Calculated properties

1. tetragonal Sn5Pt2Ir3Ti5Li3 (space group I-4m2): HSE06 calculated direct gap Eg^dir 1.82 eV, calculated electronic band gap Eg with SOC included 1.42 eV
2. NiFe2O4 (space group Imma): HSE06 calculated direct gap Eg^dir 2.84 eV
3. Ge3MoTe3O2F16 (space group P1): HSE06 calculated direct gap Eg^dir 2.71 eV
4. tetragonal CdBi2O4 (space group P4_2/mbc): r²SCAN+rVV10 calculated direct gap Eg^dir 3.03 eV
5. rhombohedral CrHg3O6 (space group R3m): HSE06 calculated direct gap Eg^dir 3.02 eV
6. orthorhombic CdLiNaTe2 (space group Cmc2_1): HSE06 calculated direct gap Eg^dir 2.13 eV
7. rhombohedral Sc4Ba3O9 (space group R-3m): HSE06 calculated direct gap Eg^dir 5.27 eV
8. CeHfSi2O8 (space group I-4m2): HSE06 calculated direct gap Eg^dir 3.72 eV
9. LiCu3BeSi2SeS6 (space group Cc): HSE06 calculated direct gap Eg^dir 1.97 eV, calculated electronic band gap Eg with SOC included 1.84 eV, calculated density 3.53 g cm⁻³, E_hull (compound itself excluded from the hull) 30 meV atom⁻¹
10. rhombohedral NbNaN2 (space group R3): HSE06 calculated direct gap Eg^dir 3.29 eV
11. Ga2AlAs3 (space group Pmn21): HSE06 calculated direct gap Eg^dir 1.86 eV
12. tetragonal SnBaAs2 (space group I-42d): HSE06 calculated direct gap Eg^dir 0.91 eV